At the r2SCAN meta-GGA level, Al substituting for Si at the (112)[1-10] symmetric tilt grain boundary in C11b WSi2 (substituting for Si on the boundary plane, one solute atom per 0.82 nm²) (remark: not checked against measurements; the solute relaxes over 1 Å off that site) shows an energy change on moving the solute from a substitutional site in bulk WSi2 to the segregation site of 0.13 eV.